We ran ωB97X-D3(BJ) on the gas-phase ligand exchange Ir(Me-amd)(CO)2 + SiH3N(CH3)2 → Ir(N(CH3)2)(CO)2 + SiH3N(C(CH3)(NCH3))(CH3) (Me-amd: N,N'-dimethylacetamidinate) and found that its newly formed Ir–N bond distance in product 1 is 1.91 Å, its MBO of the newly formed Ir–N bond in product 1 is 1.10, its Hirshfeld atomic charge of iridium in product 1 is 0.06 e, its length of the new silicon–nitrogen bond in the second reaction product is 1.76 Å, its Mayer bond order (MBO) of the newly formed Si–N bond in the second product is 1.14 and its Hirshfeld charge on Si in the second product is 0.32 e.